Computed values

Q: What does r2SCAN give for Pb-doped SiGe (F-43m, 6.25% of Si sites substituted, 1.5×10²¹ cm⁻³) (ordered alloy, neutral dopants in a periodic supercell, undoped r2SCAN lattice parameters, -43m site symmetry) (remark: not checked against measurements)?
A: The mean Pb nearest-neighbour bond length is 2.617 angstrom, the displacement of the Pb atom from its ideal lattice site is 0.00 angstrom and the avg. NN bond length of the replaced host atom (undoped) is 2.402 angstrom.

Task: estimate the r2SCAN result for Si (Fd-3m) with Pb on 3.12% of the Si sites (1.5×10²¹ cm⁻³) (periodic array of neutral dopants, at the undoped r2SCAN lattice, site symmetry -43m) (remark: not checked against measurements).
Answer: mean Pb nearest-neighbour bond length 2.570 angstrom, displacement of the Pb atom from its ideal lattice site 0.00 angstrom and avg. NN bond length of the replaced host atom (undoped) 2.357 angstrom